{"compound": "V2WRh9", "space_group": "P4/mmm", "method": "r²SCAN", "energy of formation [eV per atom]": -0.4}
{"compound": "lead thorium telluride (PbThTe3)", "space_group": "#11", "method": "r2SCAN+rVV10", "energy of formation [eV per atom]": -1.0}
{"compound": "Na4U3OsN8", "space_group": "R-3m", "method": "r²SCAN", "energy of formation [eV per atom]": -0.9}
{"compound": "neodymium cobalt boride (NdCo2B2)", "space_group": "#14", "method": "r²SCAN", "energy of formation [eV per atom]": -0.4}
{"compound": "RbAgMgSe2", "space_group": "Cmme", "method": "r2SCAN+rVV10", "energy of formation [eV per atom]": -1.1}
{"compound": "SmYNBr3", "space_group": "#12", "method": "r2SCAN+rVV10", "energy of formation [eV per atom]": -2.1}
{"compound": "CaPt3Al6 intermetallic", "space_group": "#11", "method": "r²SCAN", "energy of formation [eV per atom]": -0.9}
{"compound": "rubidium iridium hydride (Rb2IrH7)", "space_group": "#15", "method": "r²SCAN", "energy of formation [eV per atom]": -0.4}